According to DFT (PBE), Na2MgSi2O6 in No. 148 has a heat of formation of -2.31 eV atom⁻¹.
According to DFT (PBEsol), MnCo4 in No. 166 (remark: doubtful) has a heat of formation of 0.04 eV atom⁻¹.
At the DFT-LDA level, CSi9 in No. 82 (remark: doubtful: it includes the strain energy of another functional's geometry) shows a heat of formation of 0.06 eV atom⁻¹.
According to DFT (PBEsol), MnFePt6 in P4/mmm has a heat of formation of -0.25 eV atom⁻¹.
At the DFT-LDA level, NaMoSe3 in No. 221 shows a heat of formation of -0.25 eV atom⁻¹.
According to MACE-MPA-0 (machine-learned potential), Sc2InGaO6 in No. 146 has a heat of formation of -2.74 eV atom⁻¹.
According to DFT-LDA, Ga2PCl in No. 160 (remark: doubtful: it includes the strain energy of another functional's geometry) has a heat of formation of -0.34 eV atom⁻¹.
At the SevenNet-l3i5 (machine-learned potential) level, cubic perovskite CaPdH3 shows a heat of formation of -0.51 eV atom⁻¹.